LAK on r2SCAN geometries run on amorphous InGaZnO4 with a low mass density of 5.24 g cm⁻³, Ga atom (bonded to 4 O; 3.84 Å from the defect) at interstitial H (charge -1; as H on metal; nearest metals In at 1.9 Å, In at 2.1 Å, Ga at 3.1 Å, Ga at 3.1 Å and Zn at 3.4 Å) (remark: such values missed their lab check; a learned potential made the glass; usually not the lowest form at this charge) finished: quadrupole coupling C_Q of ⁷¹Ga = 15.4 MHz
r2SCAN with semicore states run on amorphous Ga-Zn mixed oxide with a molar Ga-to-Zn ratio of 1:1, Ga atom (bonded to 5 O at 1.87 to 2.00 Å), defect-free quenched configuration #2 (remark: such values missed their lab check; a learned potential made the glass) finished: quadrupole coupling C_Q of ⁷¹Ga = 19.9 MHz